Q: What does RPBE ΔSCF on r2SCAN+rVV10 geometries give for an O atom (bonded to C, and to Ir of the surface; accepting an H bond from O) of intact adsorbed hexafluoroacetylacetone (enol) on adsorbate-free Ir(111) (0.98 nm⁻² coverage) (remark: its lab check passed, but had no case like this)?
A: The O 1s BE (vs. E$_{F}$, one-point calibration to experiment) is 530.45 eV.

Task: estimate the rev-vdW-DF2 result for MoO$_{2}$I on Si-terminated tetragonal MoSi$_{2}$(112) (remark: the surface itself rearranges).
Answer: ΔE$_{ZPE}$,ads 0.04 eV, q$_{Bader}$(ads) -1.75 e, change in work function due to adsorption of one adsorbate per 1.24 nm² 0.56 eV and largest harmonic frequency of the adsorbed species 603 cm⁻¹